DFT results

Q: What does HSEsol give for Pb3AgK5I12 in Pm?
A: The density is 4.01 g cm⁻³ and the energy relative to competing phases is 22 meV/atom.

Task: estimate the DD-r2SCANH with spin-orbit coupling result for Cu2BaTe2 in Pnma.
Answer: calculated band gap 1.12 eV

Task: estimate the HSEsol result for Ag5MgBeAl5Te12 in P1.
Answer: heat of formation -0.50 eV/atom

Q: What does PBEsol give for Fe2GaTe in P63/mmc?
A: The elastic shear modulus is 16 GPa and the Young modulus is 43 GPa.

Q: What does r2SCAN give for Ta11WB6 in Cm?
A: The heat of formation is -0.57 eV/atom.

Q: What does r2SCAN give for Li2MgHfZrN4 in P2/c?
A: The volume per atom is 10.6 Å³/atom.

Task: estimate the r2SCAN result for the ZnTb2S4(1 0 1) surface in Pnma (remark: 4f levels left out).
Answer: E_vac − E_VBM 5.85 eV

Q: What does r2SCAN give for BiAs3O6 in P-1?
A: The heat of formation is -1.30 eV/atom.

Q: What does r2SCAN give for Ni15MgLa47N in Cm (remark: the magnetic order is undecided)?
A: The maximum local moment m_max is 0.08 μ_B, the saturation magnetic polarisation Js is 0.00 T and the magnitude of the spin polarisation P at the Fermi energy is 1 %.

Q: What does a learned potential, on a structure that the potential relaxed and DFT didn't give for HfOS in P4/nmm?
A: The V_MLIP (MLIP-relaxed geometry, not DFT-relaxed) is 13.30 Å³/atom, the MLIP formation energy (MLIP-relaxed structure, no DFT relaxation) is -2.856 eV/atom and the ΔE_MLIP vs. competing phases (MLIP-relaxed, not DFT-relaxed) is 18 meV/atom.

Task: estimate the r2SCAN result for the OsSi2P4(1 0 0) surface in Cm (remark: may be polar).
Answer: surface energy γ 1.38 J m-2

Q: What does HSE06 give for NaRbSi4O9 in R3?
A: The calculated band gap is 5.92 eV.

Q: What does r2SCANh give for CaCu2GeS4 in I-42m?
A: The volume per atom is 20.4 Å³/atom.

Task: estimate the r2SCAN result for LaLuB2O6 in P-1.
Answer: density 6.00 g cm⁻³, energy relative to competing phases 33 meV/atom and cohesive energy per atom 7.07 eV/atom

Q: What does r2SCAN give for Zr3Sc8Na3S16 in R3m?
A: The elastic shear modulus is 41 GPa and the Young modulus is 102 GPa.

Q: What does r2SCAN+U give for Ti23CrO48 in Pmmm?
A: The magnetization M is 0.00 μ_B/atom.

Q: What does r2SCAN give for the (001) surface of BaSrCaH4Cl2 in I4mm?
A: The surface energy γ is 0.19 J m-2.

Q: What does r2SCAN give for IrSnCl5 in P21?
A: The heat of formation is -0.90 eV/atom.

Task: estimate the r2SCAN result for the In6CuRh5(0 0 1) surface in Pmmn (remark: on (001), nearest to Rh).
Answer: r2SCAN activation energy for H2 dissociation from the gas phase 0.12 eV

Task: estimate the r2SCAN result for MoO3 in P212121.
Answer: bulk modulus 31 GPa

Q: What does r2SCAN+rVV10 give for HgCdP4 in P21/c?
A: The volume per atom is 23.0 Å³/atom.

Task: estimate the r2SCAN result for the Zn3Ba5O(0 0 1) surface in P4/nmm.
Answer: r2SCAN molecular adsorption energy of NH3 -0.52 eV

Q: What does r2SCAN+D4 give for AuHg2 in Cmcm?
A: The density is 15.26 g cm⁻³, the energy relative to competing phases is 63 meV/atom and the density of states at the Fermi level is 0.29 per eV per atom.

Task: estimate the HSE06 result for IrSi3As3 in Cm.
Answer: heat of formation -0.40 eV/atom